hexagonal BiAg2Sr2Sb (P-6m2, No. 187) by r2SCAN+rVV10 → second-order elastic constant C11 114 GPa, second-order elastic constant C12 43.9 GPa, second-order elastic constant C13 21.6 GPa, second-order elastic constant C33 53.9 GPa, second-order elastic constant C44 25.8 GPa